First-principles data

## gaseous Ti2(dmap)2(OiPr)6, from the crystal with space group P-1, 2 formula units per primitive cell, hypothetical packing copied from the Zr analogue, an ordered model of a disordered crystal
rev-vdW-DF2 results
dipole moment: 2.79 D
mean r(Ti–O): 1.980 Å
mean r(Ti–N): 3.131 Å
mean bridged titanium–titanium distance: 2.987 Å

## N1 W1 (#221), Ca interstitial defect
PBEsol on r2SCAN geometries results
remark: not checked against measurements
solution energy of Ca relative to bulk Ca: 0.36 eV

## Al(Me-amd)Cl₂* on Al-terminated NiAl(100), Me-amd: N,N'-dimethylacetamidinate
RPBE//rev-vdW-DF2 results
remark: the same calculation in rev-vdW-DF2 missed its lab check on binding energies
harmonic Gibbs free energy of adsorption at 10 Pa and 200 °C: 0.20 eV
harmonic Gibbs free energy of adsorption at 10 Pa and 300 °C: 0.56 eV
harmonic Gibbs free energy of adsorption at 10 Pa and 400 °C: 0.92 eV

## Cu (#225), Br interstitial defect, another low site, Br next to 7 Cu, 1.57 Å from the nearest ideal Cu site
DFT (r2SCAN) results
d_min(Br-Cu): 2.22 Å

## wurtzite GaN, Mg–Si defect pair (Mg_Ga–Si_Ga), charge 0, atom: Si with 4 N at 1.74 to 1.79 Å, part of the defect
PBEsol ΔSCF on r2SCAN geometries results
remark: such values missed their lab check; the frozen core may make Si's shifts 10 to 20% too large
Si 2p binding energy minus that of silicon substituting for gallium in charge state +1: -0.49 eV

## Si0.5Ge0.5(100)-(2×1), with one H on each dimer atom, then modified (H replaced by F: 6.5 per nm²), recoil ejection of Si from the surface, kick along the outward normal to the Si atom and not to its ligands, which has 3 Si-F and 1 Si-Ge bonds to the surface or its ligands and lies 0.98 Å below the highest atom, 1.22 nm² cell at 0 K
r2SCAN molecular dynamics results
remark: not checked against measurements
residual outward E_trans of escaped SiF₃ (est., E_recoil = 5.487 eV): 0.92 eV
residual outward E_trans of escaped SiF₃ (est., E_recoil = 5.665 eV): 1.18 eV
residual outward E_trans of escaped SiF₃ (est., E_recoil = 7.314 eV): 1.90 eV
residual outward E_trans of escaped SiF₃ (est., E_recoil = 12.19 eV): 2.82 eV

## 0.9 O/nm² adsorbed on the initially bare 4H-SiC (11-20) surface, removal of one surface atom as SiO(g), 1.07 nm² cell
r2SCAN+rVV10 results
remark: not checked against measurements; a rebuilt layer, which a real surface needn't reach; an upper bound; this coverage is unstable against its neighbours, or a lower structure was missed
E_rem, lowest value among the sites found, any ligands sourced from the surface: 5.25 eV

## (2×1)-reconstructed Si(100) surface with one Si–OH and one Si–H per dimer, all Si–OH on the same side of the row, surface O atom (bonded to H and Si, and to Hf of the adsorbate; donating an H bond to N; 0.1 Å above the adsorbate-free surface's top heavy atom) beside intact adsorbed Hf(NEtMe)4, coverage 0.42 per nm²
r2SCAN+rVV10 results
remark: the surface is metastable, as it has a lower form; at best metastable, as a reacted form is lower
internuclear distance of the oxygen-hydrogen bond: 1.02 Å
internuclear distance of the oxygen-silicon bond: 1.67 Å
oxygen–hafnium bond distance to the adsorbate: 2.55 Å
r(H···N) as hydrogen-bond donor: 1.65 Å

## the aqueous oxidation of the Si-H bond of Si(OSiH3)(SiH3)2-H (a cluster model of silicon's native oxide) by H2O2 with HCl, 3 further explicit waters, etchant at 1 mol/L, its parts already together, multistep oxidation
ωB97M-V/SMD//B3LYP-D4 results
remark: this method missed its lab check
Gibbs energy change ΔG for forming the prereaction complex from the separated reactants at 25 °C: 31.0 kJ mol⁻¹
ΔG_IM relative to the sum of the isolated reactants (adduct intermediate, T = 25 °C): 104.6 kJ mol⁻¹
second transition-state free energy at 25 °C for oxygen–hydrogen bond formation with hydrogen transfer and cleavage of the Si–H and O–O bonds, referenced to infinitely separated reactants: 118.5 kJ mol⁻¹
ΔG_PC relative to isolated reactants (T = 25 °C): -424.7 kJ mol⁻¹

## bulk crystalline NiCl₂ (R-3m), etch reaction NiCl2(s) + 2 Hacnac(g) → Ni(acnac)2(g) + 2 HCl(g) (acnac = 4-iminopent-2-en-2-olate)
RPBE//r2SCAN+rVV10 results
remark: only r2SCAN+rVV10 has a lab check's verdict
ΔE_rxn per atom removed (overall reaction): 0.31 eV

## the aqueous oxidation of the Si-H bond of Si(CH3)3-H (a cluster model of hydrogen-rich SiC or SiCO) by H2O2, 3 further explicit waters, etchant at 1 mol/L, one-step oxidation
DLPNO-CCSD(T)/CBS//B3LYP-D4 plus ωB97M-V/SMD solvation results
remark: this method missed its lab check; the change with temperature is unreliable; B3LYP-D4 and ωB97M-V disagree, so the saddle may be misplaced
per-bond log10 TST rate (rate in s⁻¹) for 1 M etchant at T = 80 °C: -9.3

## MgAl₂O₄ spinel (#227), Bi on the Mg site, in the growth that favours it most, with chemical potentials relative to the elements of 0 eV for Bi and -3.96 eV for Mg
r2SCAN with HSE06 band edges results
remark: an unsure finite-size correction; not checked against measurements
defect formation energy at the valence band maximum (q = +3): -3.24 eV

## Pca2_1 Hf₀.₅Zr₀.₅O₂ (100) slab in vacuum (6 cation layers), polar axis c, Hf and Zr in alternate planes, 1×2 cell, bare, doped with 1 Mg for Hf and 1 O vacancy per 51 Å² cell, dopants in the second cation layer at the face with the lower vacuum level before doping
one-shot HSE06 on r2SCAN+rVV10 orbitals and geometries results
remark: the same calculation in r2SCAN+rVV10 missed its lab check; the doped film is only metastable with the dopants in the middle; includes a rearrangement of a face with the dopants in the middle
E_seg relative to the middle of the film (negative means favorable): -0.718 eV per Mg

## interstitial H in a non-crystalline In-Sn-Zn mixed oxide (In:Sn:Zn = 3:1:2 by moles of metal), mean over sites
HSE06 + transition-state theory with r2SCAN prefactors results
remark: a learned potential made the glass; not checked against measurements; in r2SCAN it would probably ionise first at some sites; a larger cell would probably lower r2SCAN's barrier at some sites; leaves out hops that are too fast for the theory, which lowers the mean
base-10 logarithm of the transition-state-theory rate (per second) of the lowest-barrier H hop between metal neighbors, q = -1, 400 °C: 7.2

## A-La₂O₃, N–H defect pair (N_O–Hᵢ), charge +1, spin 1/2, on the O site with 6 La at a mean 2.73 Å, about C1 symmetry, nucleus: La with 6 O at 2.32 to 2.76 Å and 1 N at 2.80 Å, 2.8 Å from the atom with the most spin
r2SCAN on HSE06 geometries results
remark: this charge is never the stable one; the isotropic part lacks core polarization
¹³⁹La isotropic hyperfine coupling constant: -17.9 MHz
lanthanum-139 axial hyperfine parameter b (with A∥ = a + 2b): -1.24 MHz

## hydroxylated monoclinic HfO2(-111), with 2.3 terminal OH and 2.3 bridging OH per nm², surface O atom (bonded to Hf, and to Hf of the adsorbate; accepting an H bond from O; 0.1 Å above the adsorbate-free surface's top heavy atom) beside the adsorbed product of the step O-Hf(OtBu)3* + H2O → O-Hf(OH)(OtBu)2* + tBuOH (earlier: Hf(OtBu)4 binds at O-H and loses OtBu as tBuOH), coverage 0.76 per nm²
r2SCAN on r2SCAN+rVV10 geometries results
remark: the product may have lower forms
Q_Bader of O (ground state): -1.24 e
Bader atomic charge q(O) in the core-hole final state, hole charge counted: -0.74 e

## surface reaction IrH(PF₃)₄_ads → Ir(PF₃)₄_ads + H_ads on Ir(111) with 3.7 × 10¹⁴ cm⁻² of preadsorbed N, 1.61 nm² cell
harmonic transition-state theory on r2SCAN+rVV10//rev-vdW-DF2 results
remark: the same calculation in rev-vdW-DF2 missed its lab check on clean surfaces' barriers; an adsorbed state may be short-lived; the barrier may be too low, as DFT didn't follow the whole path
log₁₀ of the forward rate constant k_f (s⁻¹) at 200 °C: 9.1
log₁₀ of the forward rate constant k_f (s⁻¹) at 300 °C: 9.6
log₁₀ of the forward rate constant k_f (s⁻¹) at 400 °C: 10.0
log10(k_rev/s⁻¹) at 300 °C, per site at unit coverages: 3.7

## diamond (C), substitutional Mn, net spin 1 μB at charge 0 and 0 μB at charge -1
DFT (r2SCAN) results
remark: such energies were too low in their lab check
E_em for electron capture at q = 0 (vertical, if radiative): 1.76 eV
vertical optical transition energy for electron ionization at q = -1: 1.83 eV
classical (Franck-Condon) emission energy for radiative hole capture at charge -1: 2.53 eV
vertical photoionisation energy for hole release from charge state 0: 2.60 eV

## Pca2_1 Hf₀.₅Zr₀.₅O₂ (010) slab in vacuum (6 cation layers), polar axis c, Hf and Zr in alternate planes, 1×2 cell, bare
r2SCAN+rVV10 results
remark: this method missed its lab check; it may have no barrier to the lower form; only metastable
interlayer relaxation between cation layers 1 and 2 relative to the bulk (numbered from the surface with the higher vacuum level): 7.3 %
interlayer relaxation between cation layers 2 and 3 relative to the bulk (numbered from the surface with the higher vacuum level): -3.1 %
interlayer relaxation between cation layers 3 and 4 relative to the bulk (numbered from the surface with the higher vacuum level): 3.0 %
interlayer relaxation between cation layers 4 and 5 relative to the bulk (numbered from the surface with the higher vacuum level): 0.0 %
interlayer relaxation between cation layers 5 and 6 relative to the bulk (numbered from the surface with the higher vacuum level): -3.1 %

## amorphous HfO2 on amorphous In2O3, O vacancy with 2 La in place of 2 Hf beside it (charge +2; 1.5 Å into the amorphous HfO2 from the interface; nearest its centre are La at 1.7 Å, La at 1.7 Å and O at 2.1 Å) in a stack
PBEsol on HSE06 geometries results
remark: atoms' shifts narrowly missed their lab check; one small model of the interface; includes a wider rearrangement of the stack
defect-induced initial-state O 1s core-level shift for one atom 4.2 Å from the defect center: 0.05 eV

## non-crystalline In–Ga–Zn oxide with [In]:[Ga]:[Zn] = 1:2:1, Zn atom (bonded to 4 O at 1.95 to 2.06 Å), defect-free, quenched sample 8
HSE06 on r2SCAN geometries results
remark: such values missed their lab check; a learned potential made the glass; the sign means little, as η is near 1
zinc-67 quadrupolar coupling C_Q: -22.3 MHz

## third intermediate in the aqueous cleavage of the Si-N bond of SiF3-NHSi(NH2)3 (a cluster model of silicon nitride) by acid hydrolysis with H3O⁺, 3 further explicit waters, etchant at 1 mol/L, associative path; at this point: adduct
ωB97M-V/SMD//B3LYP-D4 results
Wiberg bond index (WBI) for the Si-N bond to the departing group: 0.44
intrinsic atomic orbital (IAO) charge on the Si center: 2.02 e
IAO charge on the leaving N: -0.97 e
Wiberg bond index of the newly formed Si–O bond: 0.70

## β-Si₃N₄(0001) surface with 6.0 NH₂ groups and 6.0 NH groups per nm², etch step (*N)2(*NH)Zr(NH2) + HF(g) + H2O(g) → (*N)2(*NH)ZrF + H2O(g) + NH3(g) (HF replacing NH2, with H2O as the proton's relay; Zr in place of the reacting Si atom; the site also has a dative bond to *NH), 1.50 nm² cell
r2SCAN+rVV10 results
remark: not checked against measurements
energy of reaction for infinitely separated reactants and products: -1.42 eV
final-state energy relative to the separated reactants (products still adsorbed): -2.42 eV
energy to remove the two co-adsorbed product molecules to the gas phase: 1.00 eV

## Al2 Pt1 (#225), dissolved Bi, rich limits set by the pure elements or spontaneous vacancies, ignoring other compounds
DFT (r2SCAN) results
remark: this method missed its lab check
activation energy for Al-vacancy-mediated diffusion at equilibrium under Pt-rich conditions, referenced to the most stable site: 1.55 eV
equilibrium activation energy Q for diffusion via Al vacancies in the Al-rich limit, measured from its lowest-energy site: 4.56 eV

## B4 ZnO, Cu–Ga defect pair (Cu_Zn–Ga_Zn), in its lowest form at each charge
DFT (r2SCAN) results
remark: not checked against measurements
minimum eigenvalue of the elastic dipole tensor P(q = +1), electron chemical potential at the VBM (positive for a defect that expands the host): -1.0 eV
intermediate principal component of the defect elastic dipole in charge state +1, Fermi energy at the valence-band maximum, positive for a defect that expands the host: 1.3 eV
elastic dipole tensor, max. principal value (q = +1, E_F at VBM, > 0 for expansion): 3.3 eV

## non-crystalline In–Ga–Zn oxide with [In]:[Ga]:[Zn] = 1:3:6, Zn atom (bonded to 4 O at 1.94 to 2.05 Å) (the lower in coupling of 2 such), defect-free, quenched sample 7
DFT (r2SCAN) results
remark: such values missed their lab check; a learned potential made the glass
zinc-67 quadrupolar coupling C_Q: 9.4 MHz
η_Q: 0.82

## Si dangling bond (backed by two Si and one O) with added H near the interface of Al-doped HfO2/SiO2 on Si(001), 0.5 Å into the Si from interface 4, the lower (001) face of Si against SiO2
hybrid DFT (HSE06) results
remark: one site in one model; shallow levels aren't counted; a lower structure may be missing
Fermi-level-independent charge state within the band gap of Si: 0.00 e

## reaction AlH(N(CH3)2)* → AlH* + N(CH3)2* on Al-terminated D023-ZrAl3(110)
harmonic transition-state theory on RPBE//rev-vdW-DF2 results
log₁₀ of the forward rate constant k_f (s⁻¹) at 200 °C: 6.6
log₁₀ of the forward rate constant k_f (s⁻¹) at 300 °C: 7.9
log₁₀ of the forward rate constant k_f (s⁻¹) at 400 °C: 8.7
log10(k_rev/s⁻¹) at 300 °C, per site at unit coverages: 6.7

## β-Ga₂O₃, Fe–Ge defect pair (Fe_Ga–Ge_Ga), charge +1, spin 5/2, on the Ga site with 4 O at a mean 1.84 Å and the Ga site with 6 O at a mean 2.00 Å, about C1 symmetry, nucleus: Ge with 4 O at 1.75 to 1.77 Å, part of the defect, 3.51 Å from the atom with the most spin
hybrid DFT (HSE06) results
Voronoi spin population of the atom: 0.003 electrons
s contribution to the site's PAW-sphere spin magnetisation: 0.001 electrons
PAW-sphere p spin population of the atom: 0.001 electrons
atomic d spin population ρ_d (PAW sphere): 0.001 electrons

## normal Si-Si bond in the near-interface region of SiO₂ on (001)-oriented Si (model 3), 1.6 Å into the Si from interface 1, total charge 0, reaction: Si-Si + NH3 → Si-NH2 + H-Si
HISS results
remark: one path at one site in one model; not checked against measurements
E_TS − E_IS: 2.99 eV
reverse barrier: 1.89 eV
E_FS − E_IS: 1.10 eV

## the gas-phase dissociation GaCl3(SMe2) → GaCl3 + Me2S
CCSD(T)//ωB97X-D3(BJ) results
remark: not checked against measurements
energy required to break the bond at T = 0 K: 1.15 eV

## the gas-phase protolysis TaF5 + CH3C(O)OH → Ta(CH3C(O)O)F4 + HF
PBE0-D3(BJ)//ωB97X-D3(BJ) results
remark: the same calculation in ωB97M-V missed its lab check on transition metals' reaction enthalpies
ΔH_rxn at 298 K: -12.4 kJ mol⁻¹